Calculated properties

Within ωB97M-V//ωB97X-D3(BJ), the gas-phase oxidative-addition pathway from Pt(CH3)2 + NH3 to PtH(CH3)2(NH2) (remark: this method missed its lab check on activation energies) is found to have a ΔH‡ (298 K, singlet path, vs. separated reactants) of 67.1 kJ/mol.
Within PBE0-D3(BJ)//ωB97X-D3(BJ), gas-phase silyl group transfer between Al(CH3)2Cl and SiHCl3 producing Al(SiCl3)(CH3)Cl and CH4 (remark: not checked against measurements) is found to have a ΔH‡ (298 K, singlet path, vs. separated reactants) of 110.4 kJ/mol.
gas-phase silyl group transfer between WCl5 and SiH4 producing W(SiH3)Cl4 and HCl was studied in CCSD(T)//ωB97X-D3(BJ) (remark: not checked against measurements; strong spin-orbit coupling is left out; its basis overbinds saddles with such heavy atoms, so the barrier is probably too low), where its enthalpy barrier at 298 K with respect to the free reactants on the doublet potential energy surface equals 107.2 kJ/mol.
the gas-phase reaction TaF4(NEt2) → TaHF4 + EtN=CHMe was studied in r²SCAN-D4//PBE0-D3(BJ) (remark: not checked against measurements; the saddle lies below the separated products), where its enthalpy of activation at 298 K (one step) equals 163.6 kJ/mol.